Computed values

crystal & symmetry & theory & result \\
\hline
AgIrTi4 & No. 123 & r²SCAN+D3(BJ)-ATM+SOC & energy of formation -0.4 eV per atom \\
Sc6As2PSb3 & No. 12 & HSE & volume 22 Å³ per atom \\